Calculated properties

Calculations on the etch step HCl(g) → Cl (on 1 Si) + H (on 1 Co and 1 Si) (HCl breaking its H-Cl bond) on CoSi2(111) (clean, Si-Co-Si termination) (surface unit cell of 1.10 nm²) with r2SCAN+rVV10 yield a ZPE correction to the activation energy from the adsorbed state of -0.08 eV, a difference in zero-point vibrational energy between the transition state and the separated reactants of -0.06 eV, a zero-point energy correction to the pre-reaction adsorption energy of 0.02 eV and a reaction ZPE change, ΔZPE_rxn (product minus separated reactants) of 0.04 eV.

Calculations on the reaction Ge2H6(g) → GeH3* + GeH3* (dissociative adsorption; the two halves go to facing atoms of two dimer rows) at whichever two nearby dimer atoms give the lowest path (bare Si and bare Si) on clean Si(001)-2×1, calculated in a cell of four dimers (1.18 nm² cell) with r2SCAN+rVV10 yield a ZPE correction to the activation barrier, relative to the adsorbed state of 0.00 eV, a change in the transition-state energy on including ZPE, versus separated reactants of 0.01 eV and a ΔZPE_ads before reaction of 0.01 eV.

With r2SCAN+rVV10, we obtain for the reaction SnH3* → SnH* + H2(g) (elimination from an adsorbed fragment; the group's H leaves with one of its own H atoms) at two bonded surface atoms (Ge-SnH3 and Ge-H) on otherwise H-covered Ge(110) (1.36 nm² cell) (remark: the surface rearranged as it relaxed) a ZPE contribution to the activation energy of -0.08 eV and a ZPE correction to the reaction energy, with separated products as the final state of -0.11 eV.

With r2SCAN+rVV10, we obtain for the etch step *Ga + *OH + HBr(g) → *Ga-Br + H2O(g) (HBr turning OH into H2O) on GaN(10-10), with one OH on each top Ga and one H on each top N (0.99 nm² cell) (remark: the saddle covers only a later part of the step) a zero-point correction to the activation barrier (from the start of the path) of 0.01 eV and a transition-state ZPVE relative to that of the separated reactants of 0.15 eV.

Calculations on the etch step *Ti + *OH + HCl(g) + H2O(g) → *Ti-Cl + H2O(g) + H2O(g) (HCl turning OH into H2O, with H2O as the proton's relay) on hydroxylated (001) surface of anatase TiO2 with 4.7 terminal OH per nm² (surface unit cell of 1.28 nm²) with r2SCAN+rVV10 (remark: the saddle covers only a later part of the step) yield a ZPE correction to the activation energy (from the start of the reaction path) of -0.01 eV and a difference in zero-point vibrational energy between the transition state and the separated reactants of 0.21 eV.

With r2SCAN+rVV10, we obtain for the etch step (*N)2Si(OH)2 + H2O(g) → (*N)Si(OH)3 + *NH (H2O breaking the Si-N back bond; once the site has reacted with 1 H2O) on amorphous Si3N4 with 4.3 NH2 and 4.3 NH per nm² (at the Si that starts bonded to O at 1.63, O at 1.66, N at 1.75 and N at 1.79 Å, whose 1.75 Å bond breaks, 1.16 nm² cell) (remark: one patch of a glass that a learned potential made; one site of one small amorphous model; the surface is metastable, as it has a lower form) a zero-point energy correction to the barrier relative to the adsorbed reactant of -0.08 eV, a transition-state ZPVE relative to that of the separated reactants of 0.03 eV and a ZPE correction to E_ads (before reaction) of 0.1 eV.

Calculations on the etch step *TaOF2 + *F → TaOF3(g) (the Ta is an adatom, and takes F from the terrace) on (110) surface of tantalum carrying 3.3 F per nm² on the terrace (surface unit cell of 1.23 nm²) with r2SCAN+rVV10 yield a zero-point-energy contribution to the activation barrier of -0.02 eV and a ZPE correction to ΔEr to the separated products of -0.01 eV.

With r2SCAN+rVV10, we obtain for the ligand transfer F* + BCl3 → Cl* + BFCl2, which hands Cl to a top Hf atom (originally bonded to 5 F and 1 O) on amorphous HfO2 with 6.7×10¹⁴ F atoms/cm² (surface unit cell of 1.19 nm²) (remark: one patch of a glass that a learned potential made; the surface is metastable, as it has a lower form) a ZPE correction to the activation energy from the adsorbed state of -0.04 eV, a difference in zero-point vibrational energy between the transition state and the separated reactants of 0.01 eV, a zero-point energy correction to the pre-reaction adsorption energy of 0.04 eV and a ZPE(separated products) − ZPE(separated reactants) of 0.02 eV.

Calculations on the reaction SiH2Cl2(g) → SiH2Cl* + Cl* (dissociative adsorption; SiH2Cl goes to the Si atom and Cl to the Ga atom) at the two atoms of one dimer (bare Si and bare Ga) on H/Si(001)-(2×1), H-covered everywhere but the reaction site (surface cell area 2.36 nm²) with r2SCAN+rVV10 yield a ZPE correction to the activation barrier, relative to the adsorbed state of -0.02 eV, a change in the transition-state energy on including ZPE, versus separated reactants of 0.00 eV, a ΔZPE_ads before reaction of 0.02 eV and a difference in zero-point energy between the product and the separated reactants (product minus reactants) of -0.01 eV.

Calculations on the ligand transfer F* + Hhfac → hfac* + HF, which hands hfac to the added Hf atom (originally bonded to 6 F) on HfF4(100) plus one HfF4 unit (surface unit cell of 1.52 nm²) with r2SCAN+rVV10 yield a ZPE correction to the activation energy from the adsorbed state of -0.07 eV, a difference in zero-point vibrational energy between the transition state and the separated reactants of -0.04 eV and a zero-point energy correction to the pre-reaction adsorption energy of 0.03 eV.

Calculations on the reaction HfCl4 → HfCl3* + Cl* (dissociative adsorption) on adsorbate-free Pt(111) (surface cell area 1.07 nm²) with r2SCAN+rVV10 (remark: its electronic state is in doubt) yield a ZPE correction to the activation barrier, relative to the adsorbed state of -0.01 eV, a change in the transition-state energy on including ZPE, versus separated reactants of 0.00 eV, a ΔZPE_ads before reaction of 0.01 eV and a difference in zero-point energy between the product and the separated reactants (product minus reactants) of 0.00 eV.

Calculations on the reaction H(g) + Cl* → HCl(g) (abstraction by a radical) at a surface Si atom on Cl-covered Si0.5Ge0.5(001)-2×1, strained to the lattice of Si (−2.0%) (2.36 nm² cell) with r2SCAN+rVV10 (remark: one random arrangement of the alloy) yield a ZPE correction to the activation barrier, relative to the adsorbed state of 0.00 eV, a change in the transition-state energy on including ZPE, versus separated reactants of 0.02 eV, a ΔZPE_ads before reaction of 0.02 eV and a ZPE contribution to the overall reaction energy, with reactants and products both at infinite separation of 0.14 eV.

With r2SCAN+rVV10, we obtain for the etch step (*O)3SiF + HF(g) + H2O(g) → (*O)2SiF2 + *OH + H2O(g) (HF breaking the Si-O back bond, with H2O as the proton's relay) on amorphous SiO2 with 4.1 OH per nm² (at a site where one Si atom starts bonded to F at 1.59, O at 1.60, O at 1.62, O at 1.63 Å, 1.45 nm² cell) (remark: one patch of a glass that a learned potential made; one site of one small amorphous model; the reference surface relaxed to a lower form; the surface is metastable, as it has a lower form) a ZPE correction to the activation energy from the adsorbed state of -0.04 eV, a difference in zero-point vibrational energy between the transition state and the separated reactants of 0.14 eV, a zero-point correction to the co-adsorption energy of both molecules before reaction of 0.18 eV and a ZPE(separated products) − ZPE(separated reactants) of 0.09 eV.

With r2SCAN+rVV10, we obtain for the reaction Cl* + H* → HCl(g) (recombinative desorption) at neighbouring atoms of two dimers in one row (Ge-Cl and Ge-H) on otherwise clean 2×1-reconstructed Ge(001) with the first atom's dimer partner replaced by one C atom (surface cell area 2.56 nm²) a ZPE contribution to the activation energy of -0.09 eV and a ZPE correction to the reaction energy, with separated products as the final state of -0.05 eV.

With r2SCAN+rVV10, we obtain for the reaction N (adatom) + As (top layer) → N (top layer) + As (adatom) (an adatom's exchange into the top layer) on unpassivated clean InAs(110) surface (surface cell area 1.57 nm²) a zero-point correction to the activation barrier (from an intermediate) of -0.02 eV and a change in the calculated reaction energy on including ZPE of -0.01 eV.

Calculations on the reaction O-H* + SiMe3(NMe2) → O-SiMe3* + HNMe2 (first ligand exchange) on hydroxylated (110) face of rutile SnO2 with 4.7 terminal OH and 4.7 bridging OH per nm² (surface cell area 1.29 nm²) with r2SCAN+rVV10 (remark: sensitive to the slab's thickness; the saddle covers only a later part of the step) yield a ZPE correction to the activation barrier, measured from the start of the path of 0.03 eV and a change in the transition-state energy on including ZPE, versus separated reactants of 0.04 eV.

With r2SCAN+rVV10, we obtain for the ligand transfer F* + BCl3 → Cl* + BFCl2, which hands Cl to a top Y atom (originally bonded to 8 F) on YF3 (010) surface (surface unit cell of 1.66 nm²) (remark: the saddle may be that of another motion) a ZPE correction to the activation energy from the adsorbed state of -0.01 eV and a difference in zero-point vibrational energy between the transition state and the separated reactants of 0.03 eV.

With r2SCAN+rVV10, we obtain for the reaction H2O(g) → OH* + H* (dissociative adsorption; OH goes to the In rest atom and H to the In adatom) at an adatom and the nearest rest atom (bare In and bare In) on clean InN(0001)-2×2 with In adatoms (1.30 nm² cell) a ZPE correction to the activation barrier, relative to the adsorbed state of -0.19 eV, a change in the transition-state energy on including ZPE, versus separated reactants of -0.10 eV, a ΔZPE_ads before reaction of 0.09 eV and a difference in zero-point energy between the product and the separated reactants (product minus reactants) of -0.05 eV.

Calculations on the reaction O-TaCl4* + H2O → O-TaCl3(OH)* + HCl (co-reactant's ligand exchange; following O-H* + TaCl5 → O-TaCl4* + HCl; the grafted Ta is bonded to one O and one OH of the surface) on OH-terminated amorphous InGaZnO4 (6.9 OH/nm²) (surface cell area 1.16 nm²) with r2SCAN+rVV10 (remark: one patch of a glass that a learned potential made; other bonds change too) yield a ZPE correction to the activation barrier, relative to the adsorbed state of -0.04 eV and a ΔZPE_ads before reaction of 0.12 eV.

Calculations on the etch step CHF3(g) → CHF2 (on 1 S) + F (on 2 Mo) (CHF3 breaking its C-F bond) on monolayer MoS2, with one top S in 16 missing (surface unit cell of 1.40 nm²) with r2SCAN+rVV10 yield a ZPE correction to the activation energy from the adsorbed state of -0.08 eV, a difference in zero-point vibrational energy between the transition state and the separated reactants of -0.07 eV, a zero-point energy correction to the pre-reaction adsorption energy of 0.01 eV and a reaction ZPE change, ΔZPE_rxn (product minus separated reactants) of -0.02 eV.

Calculations on the reaction SiH2Cl2 → SiH2Cl* + Cl* (dissociative adsorption) on bare Cu(111) (0.88 nm² cell) with r2SCAN+rVV10 yield a ZPE correction to the activation barrier, relative to the adsorbed state of 0.00 eV, a change in the transition-state energy on including ZPE, versus separated reactants of -0.07 eV, a ΔZPE_ads before reaction of -0.07 eV and a difference in zero-point energy between the product and the separated reactants (product minus reactants) of -0.06 eV.

With r2SCAN+rVV10, we obtain for the reaction SiMe3(NMe2) → SiMe3* + NMe2* (dissociative adsorption) on bare monoclinic ZrO2(-111) (1.33 nm² cell) a ZPE correction to the activation barrier, relative to the adsorbed state of -0.03 eV, a change in the transition-state energy on including ZPE, versus separated reactants of -0.04 eV, a ΔZPE_ads before reaction of 0.00 eV and a difference in zero-point energy between the product and the separated reactants (product minus reactants) of -0.01 eV.

Calculations on the reaction H* + H* → H2(g) (recombinative desorption) at the two atoms of one dimer (Si-H and C-H) on (001)-(2×1) surface of Si, clean away from the reaction site (surface cell area 2.36 nm²) with r2SCAN+rVV10 yield a ZPE contribution to the activation energy of -0.15 eV and a ZPE correction to the reaction energy, with separated products as the final state of -0.24 eV.

Calculations on the reaction SiH3* → SiH2* + H* (decomposition of an adsorbed fragment; the group's H moves to a surface Si atom that is three or more bonds from its site, and its Si atom bonds to a surface Si atom that is two bonds from its site) at the two atoms of one dimer (Si-SiH3 and Si-H) on otherwise clean Si(001)-2×1, with one P atom in the nearest like top site that isn't bonded to the site (2.36 nm² cell) with r2SCAN+rVV10 (remark: a bare dimer is flat rather than buckled in some state) yield a ZPE contribution to the activation energy of -0.09 eV and a change in the calculated reaction energy on including ZPE of 0.02 eV.